Within r²SCAN, rhombohedral Sc$_{2}$RhZn$_{16}$ (R3m, no. 160) is found to have a Sc 3d contribution to N(E$_{F}$) in states per eV per Sc atom of 1.43, a Rh 4d contribution to N(E$_{F}$) in states per eV per Rh atom of 0.64 and a Zn 3d contribution to N(E$_{F}$) in states per eV per Zn atom of 0.010. Within r²SCAN, monoclinic MgIr$_{2}$Cu (C2/m, no. 12) is found to have a shortest Ir–Cu distance of 2.62 angstrom and a shortest Mg–Ir distance of 2.68 angstrom. Within r²SCAN, Au5Ga2Sn2 (C2/m) is found to have an imaginary part of the interband dielectric function at 0.5 eV of 94, an imaginary part of the interband dielectric function at 0.75 eV of 76, an imaginary part of the interband dielectric function at 1 eV of 55, an imaginary part of the interband dielectric function at 1.25 eV of 44, an imaginary part of the interband dielectric function at 1.5 eV of 32 and an imaginary part of the interband dielectric function at 2 eV of 18. Within r2SCAN+rVV10, monoclinic PtRhTe$_{4}$ (P2/m, no. 10) is found to have an imaginary part of the interband dielectric function at 0.5 eV of 9.5, an imaginary part of the interband dielectric function at 0.75 eV of 26, an imaginary part of the interband dielectric function at 1 eV of 32, an imaginary part of the interband dielectric function at 1.25 eV of 29, an imaginary part of the interband dielectric function at 1.5 eV of 30 and an imaginary part of the interband dielectric function at 2 eV of 24.